Relaxed structures from a DFT study of an adatom of In on free-standing monolayer GaS

They can include metastable forms and reference structures, such as a clean host or a free molecule. Learned potentials proposed many of the starting structures, and made any amorphous part.

A slab (Ga72InS72, charge -1), relaxed in rev-vdW-DF2:
145
Lattice="21.6599 0 0 -10.83 18.7581 0 0 0 21" pbc="T T F"
S 10.927 14.54 6.938
S 7.128 14.53 6.976
S 3.619 2.077 7.142
S 7.24 2.077 7.148
S -1.806 5.22 7.116
S 1.792 5.191 7.12
S 5.422 5.193 7.121
S 9.047 5.191 7.127
S -3.615 8.338 7.139
S -0.013 8.332 7.122
S 3.591 8.31 7.09
S 7.225 8.314 7.088
S 10.848 8.316 7.105
S 14.448 8.328 7.131
S 5.377 11.418 7.07
S 9.028 11.448 7.073
S 12.651 11.445 7.104
S -5.414 11.469 7.124
S -1.816 11.47 7.129
S 1.781 11.453 7.109
S -7.209 14.605 7.132
S -3.612 14.603 7.145
S -0.005 14.596 7.141
S 3.592 14.579 7.129
S 18.063 2.047 7.23
S 10.863 2.072 7.162
S 14.48 2.065 7.184
S 12.662 5.187 7.155
S 16.259 5.2 7.153
S 9.052 17.645 7.165
S -5.414 17.725 7.157
S -1.783 17.719 7.16
S 1.848 17.716 7.182
S 5.486 17.703 7.226
S -9.064 17.752 7.246
S -0.005 2.013 7.265
Ga 7.194 12.497 8.131
Ga 10.833 12.539 8.148
Ga 9.04 15.423 8.098
Ga -1.807 3.148 8.242
Ga 1.814 3.115 8.237
Ga 5.424 3.117 8.229
Ga 9.052 3.115 8.236
Ga -0.006 6.246 8.215
Ga 3.604 6.237 8.197
Ga 7.234 6.243 8.2
Ga 10.85 6.243 8.218
Ga -3.603 6.25 8.236
Ga 14.461 6.251 8.238
Ga -5.419 9.388 8.222
Ga -1.81 9.385 8.218
Ga 1.801 9.369 8.196
Ga 5.406 9.352 8.171
Ga 9.032 9.374 8.171
Ga 12.638 9.379 8.208
Ga -3.619 12.513 8.225
Ga -0.006 12.506 8.218
Ga 3.602 12.487 8.19
Ga 14.433 12.513 8.207
Ga -5.422 15.639 8.241
Ga -1.804 15.632 8.241
Ga 1.814 15.618 8.243
Ga 5.438 15.587 8.233
Ga 12.599 15.608 8.203
Ga -3.598 18.753 8.244
Ga 3.611 0.006 8.266
Ga 12.677 3.104 8.26
Ga 16.273 3.124 8.292
Ga 0.036 18.748 8.258
Ga 3.682 18.735 8.283
Ga 7.32 18.709 8.424
Ga 10.732 18.667 8.412
Ga 8.763 15.667 10.519
Ga 5.407 9.351 10.628
Ga 9.034 9.38 10.628
Ga 7.182 12.455 10.592
Ga 10.77 12.623 10.614
Ga 3.62 0.023 10.717
Ga 5.438 3.129 10.689
Ga 9.057 3.12 10.695
Ga 12.683 3.106 10.72
Ga -1.837 3.194 10.677
Ga 1.878 3.21 10.684
Ga -3.612 6.283 10.703
Ga 0.001 6.275 10.679
Ga 3.625 6.27 10.656
Ga 7.24 6.252 10.659
Ga 10.848 6.253 10.677
Ga 14.442 6.29 10.697
Ga -5.434 9.41 10.681
Ga -1.814 9.4 10.676
Ga 1.802 9.375 10.655
Ga 12.611 9.424 10.666
Ga -3.632 12.521 10.684
Ga -0.011 12.509 10.678
Ga 3.592 12.464 10.651
Ga 14.406 12.533 10.666
Ga 5.388 15.529 10.709
Ga -5.449 15.647 10.7
Ga -1.815 15.632 10.7
Ga 1.805 15.617 10.701
Ga 12.543 15.655 10.67
Ga 0.05 18.745 10.717
Ga 3.74 18.728 10.74
Ga -3.59 18.755 10.704
Ga 16.275 3.178 10.752
Ga 7.633 17.931 10.768
Ga 21.575 0.022 10.929
S 18.07 2.107 11.696
S 3.612 8.337 11.747
S 7.228 8.339 11.729
S 5.39 11.402 11.722
S 9.015 11.464 11.685
S 12.576 11.522 11.726
S 10.674 14.704 11.7
S 3.637 2.116 11.806
S 7.244 2.09 11.785
S 10.856 2.08 11.8
S 14.485 2.075 11.826
S 0.059 2.239 11.758
S 5.431 5.226 11.754
S 9.039 5.214 11.767
S 12.648 5.216 11.782
S -1.794 5.275 11.801
S 1.833 5.276 11.782
S 16.235 5.285 11.817
S 10.825 8.344 11.752
S -3.621 8.379 11.774
S -0.002 8.36 11.76
S 14.414 8.386 11.772
S 1.786 11.442 11.756
S -5.444 11.492 11.769
S -1.821 11.479 11.771
S 7.16 14.432 11.765
S 3.561 14.512 11.786
S -7.278 14.611 11.757
S -3.634 14.599 11.784
S -0.017 14.583 11.786
S 5.491 17.591 11.818
S -8.985 17.724 11.806
S -5.398 17.728 11.8
S -1.781 17.715 11.794
S 1.86 17.701 11.794
S 9.17 18.235 12.526
In 19.629 1.781 14.062
